DFT results

α-cristobalite SiO2(101) with 4.9 single silanols per nm², reaction O-Ti(OtBu)3* + H2O → O-Ti(OH)(OtBu)2* + tBuOH (co-reactant's ligand exchange; following O-H* + Ti(OtBu)4 → O-Ti(OtBu)3* + tBuOH; the grafted Ti is bonded to one O of the surface), 1.63 nm² cell | HSE06-D3(BJ)//r2SCAN+rVV10 with a ωB97M-V cluster correction (remark: r2SCAN+rVV10 missed its lab check on barriers; a higher saddle may lie on the way) | E$_{act}$ (adsorbed reactants → TS) 0.72 eV | energy of the activated complex with the isolated reactants taken as zero -0.03 eV | transition-state energy relative to the adsorbed products 0.31 eV | overall barrier height including desorption, max(E$_j$ − E$_i$) over all states i and later states j 1.03 eV